Computed values

- gaseous SiMe3(OtBu)⁺, doublet, cation of: (tert-butoxy)trimethylsilane: ωB97X-D3(BJ) largest C–Si–O bond angle 121 °